Calculated properties

Formula; System; Method; Remark; Energy change on moving the solute from its most stable bulk Ir site to the most stable segregation site (negative if bound) [eV]
aluminum at a Σ5 (001) twist grain boundary in face-centered cubic iridium; 1.35 at/nm² of solute; RPBE; the same calculation in r2SCAN missed its lab check; -0.21